Task: estimate the HSE06 ΔSCF on r2SCAN geometries result for a missing O atom next to interstitial H in c-In2O3 (charge +1, atom: O with 4 In at 2.11 to 2.28 Å, 2.7 Å from the defect) (remark: such values missed their lab check; the H fills the vacancy).
Answer: O 1s XPS chemical shift relative to the defect-free host 0.63 eV

Task: estimate the harmonic transition-state theory on r2SCAN+rVV10//rev-vdW-DF2 result for the Langmuir–Hinshelwood reaction between Al(N(CH3)2)2* and Ti(CH3)Cl3* giving Al(N(CH3)2)2Cl* and Ti(CH3)Cl2* on an Al-terminated γ-TiAl(110) slab (remark: the same calculation in rev-vdW-DF2 missed its lab check on barriers; the energy of spin polarization is rev-vdW-DF2's; close to its periodic image, so may depend on the cell's size; the slab's lower magnetic state isn't used).
Answer: log10 of the site-normalized backward rate constant in s⁻¹ at unit coverages, 300 °C 9.4

Task: estimate the transition-state theory on r2SCAN+rVV10 result for the reaction Ru(tmm)(CO)3 → C7H5O3Ru* + H* (by C-H scission; Ru(tmm)(CO)3 = tricarbonyl(trimethylenemethane)ruthenium) at a full inhibitor layer of trimethoxy(propyl)silane (bound by Si(nPr)(OMe)3 → SiC5H13O2* + CH2O* + ½ H2; 2.0 per nm²) on clean Mo(110) (1.54 nm² surface unit cell, gas-phase pressure of 10 Pa) (remark: not checked against measurements; an unconfirmed saddle; with estimated vibrations).
Answer: Arrhenius parameter E_a for the rate constant from the adsorbed state at 250 °C 0.52 eV, log10 A (s⁻¹), reaction from the adsorbed state, 250 °C 10.6, log10 of the rate constant from the adsorbed state in s⁻¹ at 250 °C 5.7, log10 of the reverse rate constant in s⁻¹ at 250 °C 6.3 and log10 of the reactive sticking probability at 250 °C -6.4

Task: estimate the ωB97M-V//ωB97X-D3(BJ) result for the gas-phase dissociation nBuNH2⁺ → nPr + CH2NH2⁺ (parent molecule: butylamine) (remark: not checked against measurements).
Answer: dissociation energy at 0 K 1.10 eV

Q: What does r2SCAN meta-GGA give for an In atom (bonded to 5 O; 3.72 Å from the defect) at an O vacancy holding one H (charge +1; as H on metal; the missing O was bonded to 2 Ga and 1 Zn; nearest metals Ga at 1.8 Å, Zn at 1.9 Å, Ga at 2.6 Å, Ga at 2.7 Å and Ga at 3.7 Å) in a-InGaZnO (In:Ga:Zn = 2:1:1) (remark: such values missed their lab check, which had only other elements; a learned potential made the glass)?
A: The nuclear quadrupole interaction constant C_Q(¹¹⁵In) is 123 MHz and the quadrupolar asymmetry parameter η_Q is 0.12.

Q: What does transition-state theory on r2SCAN+rVV10 (no better than guessing on published processes) give for the initial uptake of dichlorobis(cyclopentadienyl)hafnium after the inhibitor (dimethylamino)trimethylsilane (100 Pa; a layer with a one-molecule gap in each cell wherever it stays) on pair of bare Ru(0001) and, as its reference, amorphous HfO2 with 6.7 OH/nm² (precursor gas at 10 Pa) (remark: this method missed its lab check on sticking probabilities; first steps on ideal surfaces, not a film's selectivity; one patch of a glass that a learned potential made; this approach missed its lab check on selectivity; uptake on HfO2 is rough; uptake on Ru(0001) is rough)?
A: The orders of magnitude by which uptake on Ru(0001) is faster than on HfO2 at 150 °C is 9.4 and the orders of magnitude by which uptake on Ru(0001) is faster than on HfO2 at 250 °C is 8.3.

Task: estimate the DFT (PBEsol) result for w-AlN with a 180° domain wall on (11-20) (armchair IDB, ε_11 = ε_22 = +4% (3 = polar axis)) (remark: not checked against measurements).
Answer: domain wall energy per unit area 232.1 mJ/m², DW migration barrier (whole wall, one step) 171.8 mJ/m² and domain-to-domain polarization change, ΔP 227.6 μC/cm2

Q: What does DFT (PBEsol) give for breithauptite (NiSb) (P63/mmc) (remark: not checked against measurements)?
A: The areal ballistic conductance for transport normal to the (0001) plane is 0.810 ×10¹⁵ S/m², the areal ballistic conductance for transport normal to the (10-10) plane is 0.800 ×10¹⁵ S/m², the areal ballistic conductance for transport normal to the (11-20) plane is 0.805 ×10¹⁵ S/m², the areal ballistic conductance for transport normal to the (10-11) plane is 0.776 ×10¹⁵ S/m² and the average Sharvin conductance per unit area over all plane orientations is 0.782 ×10¹⁵ S/m².

Q: What does ωB97M-V//ωB97X-D3(BJ) give for the dissociation of gaseous ScCl2(SH)⁻ into ScCl2⁻ and SH (remark: not checked against measurements)?
A: The dissociation energy at 0 K is 4.08 eV.

Q: What does rev-vdW-DF2 give for *SiFI → *SiF + *I on TaSi2(10-12) (Si-terminated)?
A: The d(Si–I) at the transition state for the bond being cleaved is 3.05 Å, the TS imaginary mode frequency with a frozen slab (absolute value) is 99 cm⁻¹, the net adsorbate charge at the transition state from Bader analysis is -0.41 e and the zero-point energy correction to the forward activation energy is -0.01 eV.

Task: estimate the RPBE//rev-vdW-DF2 result for the reaction N2H4* → 2 NH2* on Ir(111) precovered with 3.9 NH per nm² (1.03 nm² cell) (remark: not checked against measurements; the layer has a lower arrangement that the search missed; the search may have missed a lower arrangement of the layer).
Answer: reaction energy relative to isolated adsorbed species, without coadsorbate interactions -0.57 eV

Task: estimate the r2SCAN meta-GGA result for the recoil ejection of O from the surface of rearranged form of amorphous SiO2 with OH (O bonded to 2 Si atoms of the slab and 1.59 Å lower than the highest atom, initial velocity along the outward normal, 1.45 nm² supercell, T = 0 K) (remark: not checked against measurements; a learned potential made the glass).
Answer: unrelaxed removal energy of neutral O (all atoms fixed) 9.31 eV

Q: What does optB88-vdW//r2SCAN+rVV10 give for the reaction [C6H15O3Si]* + HfCp(NMe2)3 → NMe2* + [C6H15O3Si]Hf(C5H5)(NMe2)2* (HfCp(NMe2)3 = (cyclopentadienyl)tris(dimethylamido)hafnium) at a full inhibitor layer of trimethoxy(propyl)silane (bound by Si(nPr)(OMe)3 → SiC6H15O3* + ½ H2; 1.9 per nm²) on bare Ru(0001) (1.57 nm² cell) (remark: not checked against measurements; an unconfirmed saddle)?
A: The TS energy relative to separated reactants is 1.68 eV and the reaction barrier from the adsorbed state is 2.66 eV.

Task: estimate the ωB97M-V//ωB97X-D3(BJ) result for the reaction TiF(OH)(g) + e⁻ → Ti(OH)⁺(g) + F(g) + 2e⁻ (remark: not checked against measurements).
Answer: reaction threshold energy from thermochemistry at 0 K 12.91 eV

Task: estimate the r2SCAN meta-GGA result for Br substituting for O in monoclinic HfO2 (Wyckoff 4e, neighbour shell 3 × Hf + 1 × O, d_avg = 2.19 Å) (remark: this charge state isn't settled).
Answer: nearest-neighbour distance d_NN of Br (neighbour: Hf), charge 0 2.48 Å and Δr(Br) from the lattice site, q = 0 0.76 Å

Q: What does HSE06 hybrid DFT give for W3CoB3 (No. 63) (r2SCAN-relaxed structure, a < b < c)?
A: The areal ballistic conductance for transport normal to the (001) plane is 0.454 ×10¹⁵ S/m², the areal ballistic conductance for transport normal to the (100) plane is 0.371 ×10¹⁵ S/m², the areal ballistic conductance for transport normal to the (010) plane is 0.297 ×10¹⁵ S/m², the areal ballistic conductance for transport normal to the (110) plane is 0.366 ×10¹⁵ S/m², the areal ballistic conductance for transport normal to the (101) plane is 0.378 ×10¹⁵ S/m² and the areal ballistic conductance for transport normal to the (011) plane is 0.371 ×10¹⁵ S/m².

Task: estimate the RPBE//rev-vdW-DF2 result for CH3CH(CH2)CH3 ligand dissociation on Al/Rh-terminated RhAl(110) (Al(CH3CH(CH2)CH3)F* → AlF* + CH3CH(CH2)CH3*).
Answer: intrinsic activation energy of the surface step, from the adsorbed reactant 0.84 eV

Q: What does harmonic transition-state theory on RPBE//rev-vdW-DF2 give for Ti(NH)Cl2* → TiCl2* + NH* on N/Ti-terminated TiN(100) (remark: the barrier may be too low, as DFT didn't follow the whole path)?
A: The base-10 logarithm of the forward reaction rate constant in s⁻¹ at 200 °C is -15.5, the base-10 logarithm of the forward reaction rate constant in s⁻¹ at 300 °C is -10.6, the base-10 logarithm of the forward reaction rate constant in s⁻¹ at 400 °C is -7.2 and the log10 of the site-normalized backward rate constant in s⁻¹ at unit coverages, 300 °C is 4.5.

Q: What does TASK on r2SCAN geometries give for 4H-SiC (P63mc) doped with aluminum to 1.0×10²¹ cm⁻³ (2.08% of the silicon sites) (neutral dopant in a periodic supercell, hexagonal site with 4 C neighbors, undoped r2SCAN lattice parameters, 3m site symmetry, without SOC) (remark: the same calculation in HSE06 missed its lab check; another form is close in energy, and other methods may prefer it)?
A: The calculated band gap change of the undoped host at the same hole concentration in a jellium background is 0.027 eV, the optical effective mass of the undoped host with the same number of holes in a jellium background is 1.02 m_0 and the bare plasma frequency ω_p of the pristine host at equal hole density in a uniform neutralising background is 1.16 eV.

Q: What does ωB97X-D3(BJ) give for the transition state for the gas-phase protolysis reaction RhF6 + HI → RhF5I + HF (quartet path, step 2 of 2)?
A: The magnitude of the imaginary vibrational frequency is 104 cm⁻¹, the overall charge on the first reactant's atoms by Hirshfeld (stockholder) partitioning is -0.25 e and the net spin population on the first reactant fragment is 2.06.

Q: What does r2SCAN-D4//ωB97X-D3(BJ) give for the reaction InBr3(CO)(g) → InBr2(CO)(g) + Br(g) (remark: not checked against measurements)?
A: The bond dissociation energy at 0 K is 3.26 eV.

Task: estimate the HSE06 ΔSCF on r2SCAN+rVV10 geometries result for a C atom (bonded to N and 2 C) of gaseous 4-methylamino-3-penten-2-one (Hacnac) (molecule in vacuo).
Answer: C 1s core-electron binding energy (CEBE) relative to vacuum after calibration to a single measured line 291.92 eV and C 1s XPS peak shift in binding energy, referenced to C with 4 bonded H neighbours in CH4 vapour 1.08 eV

Q: What does BEEF-vdW on rescaled rev-vdW-DF2 geometries give for B-substituted W(100) (one host atom replaced in the top layer) (B moves off-site on relaxation) (remark: the same calculation in rev-vdW-DF2 missed its lab check on pure metals)?
A: The substitution energy of B for W (B referenced to gas-phase BH3 minus 3/2 H2, W to solid W) is -1.53 eV and the E_segr from a like site at 4.6 Å depth to this site (negative if exothermic) is -3.71 eV.

Q: What does HSE06 hybrid DFT give for Cr substituting for C in 3C-SiC (charge state +1, 3 unpaired electrons, off-site Cr resembling a vacancy-interstitial pair)?
A: The length of each of the 3 shortest Cr–C contacts, counting neighbors of Cr and of its unrelaxed position is 2.12 Å, the spring constant for stretching between chromium and each of the 3 closest carbon atoms adjacent to it or to its initial position is 6.4 eV/Å², the length of each of the 3 shortest Cr–Si contacts, counting neighbors of Cr and of its unrelaxed position is 2.19 Å, the spring constant for stretching between chromium and each of the 3 closest silicon atoms adjacent to it or to its initial position is 13.9 eV/Å², the Cr–Si distance (4th nearest Si among the neighbors of Cr and of its original site) is 3.11 Å and the longitudinal spring constant between chromium and its 4th nearest silicon atom among the neighbors of its relaxed and initial positions is -2.1 eV/Å².

Q: What does rev-vdW-DF2//r2SCAN+rVV10 give for the reaction N-H* + SiH(NMe2)3 → N-Si(NMe2)3* + H2 (first ligand exchange) on β-Si3N4(0001) with 6.0 NH2 and 6.0 NH per nm² (1.50 nm² cell) (remark: r2SCAN+rVV10 missed its lab check on barriers)?
A: The energy barrier measured from the adsorbed state is 1.98 eV, the transition state energy with respect to the isolated reactants is 1.46 eV and the reverse activation energy from the adsorbed products is 1.46 eV.

Task: estimate the r2SCAN+rVV10 result for the band of the bend of SiH bonded to three Si (2 modes per cell) at the reacting site before the step Si-H* + Hf(NEtMe)4 → Si-NEtMe* + HfH(NEtMe)3 on Si(100)-(2×1):H with one H bonded to each Si of every dimer (slab model with a cell area of 1.2 nm²) (remark: not checked against measurements; this method's intensities are noisy on Si and Ge, and weak ones by twofold or more).
Answer: surface-normal component of the infrared intensity per cell 0.9 km/mol

Task: estimate the DD-PBE0 result for interstitial H in amorphous In-Ga-Zn-O with an In:Ga:Zn atomic ratio of 1:3:6 (154-atom model no. 5) (remark: a learned potential made the glass; not checked against measurements).
Answer: position of the (+1/-1) defect level below the bottom of the conduction band (energetically most favourable site for each charge, hydride centres only at -1) -0.25 eV and depth of the thermodynamic transition level ε(+1/-1) below the CBM, using the most stable site for each charge -0.20 eV

Task: estimate the LAK on r2SCAN geometries result for an In atom (neighbours O at 2.06, 2.15, 2.17, 2.19 and 2.29 Å; nearest metal Zn at 3.02 Å; 5.62 Å from the defect) at an O vacancy (charge +1; the missing O was bonded to 1 In and 3 Zn; nearest metals Zn at 1.7 Å, Zn at 2.3 Å, Zn at 2.4 Å, In at 2.6 Å and Zn at 3.3 Å) in amorphous In-Zn mixed oxide with a molar In-to-Zn ratio of 1:5 (remark: not checked against measurements; a learned potential made the glass; the isotropic part lacks core polarization; this form is never the stable one in HSE06).
Answer: isotropic ¹¹⁵In HFCC 80.0 MHz, ¹¹⁵In A-tensor principal value (smallest by absolute value) 77.0 MHz, intermediate-magnitude principal value of the ¹¹⁵In hyperfine tensor 77.0 MHz and largest-magnitude principal value of the ¹¹⁵In hyperfine tensor 86.0 MHz

Task: estimate the r2SCAN+rVV10 result for one O atom on free-standing monolayer 1H-MoS2 with O in place of one S of the upper face (remark: r2SCAN+rVV10 missed the one such barrier measured; bonds of the sheet break open; the atom probably desorbs more easily than it passes; changing places with one of the sheet's atoms may be far easier).
Answer: barrier to pass through the sheet from where it lands (from above) 3.55 eV and barrier to pass through the sheet from where it lands (from below) 3.59 eV

Q: What does ωB97M-V//ωB97X-D3(BJ) give for dissociative electron ionisation of an isolated BI2 molecule giving neutral BI, I⁺ and 2 outgoing electrons (remark: not checked against measurements)?
A: The reaction threshold energy from thermochemistry at 0 K is 12.31 eV.

Q: What does LAK on r2SCAN geometries give for SiGe:Tl (F-43m, [Tl] = 1.5×10²¹ cm⁻³, 6.25% of the Si sublattice) (ordered alloy, neutral dopants in a periodic supercell, undoped r2SCAN lattice parameters, without SOC) (remark: the same calculation in HSE06 missed its lab check; the mass is rough, as the band is strongly mixed)?
A: The optical effective mass of holes m*_opt is 0.377 m_0 and the unscreened plasma energy ħω_p is 2.31 eV.

Task: estimate the HSE06 hybrid DFT result for an O-vacancy complex with 2 N in place of 2 neighboring O, near the interface between amorphous Al2O3 and the amorphous InGaZnO4 beneath it (d_int = 0.7 Å (in a-InGaZnO4, from interface #2)) (remark: one site in one model; the glass itself may hold the carrier; the defect moves or rebonds away from this site; includes a wider rearrangement of the stack; an unsure charge correction; this method missed its lab check).
Answer: defect level (+4/+1) above E_V of a-InGaZnO4 2.21 eV and defect level (+4/0) above E_V of a-InGaZnO4 2.15 eV